First-principles data

Formula  Space group  Theory  Result
Zn2PtMgLa  Imm2  r2SCAN meta-GGA  reflectance at 450 nm 51 %; reflectance at 550 nm 60 %; reflectance at 633 nm 63 %; reflectance at 650 nm 65 %
Ni4IrCu3  P2/c  r2SCAN meta-GGA  total magnetic moment per atom 0.38 Bohr magnetons per atom
Ba2Se3S  P1  r²SCAN+rVV10  Se–S nearest-neighbor distance 2.27 Å; first-neighbor distance r(Se–Se) 2.42 Å; Ba–Se nearest-neighbor distance 3.22 Å; Ba–S nearest-neighbor distance 3.23 Å
Ir9In5B4  P-62m  r2SCAN meta-GGA  ρλ along the worst axis 20.4 ×10⁻¹⁶ Ω m²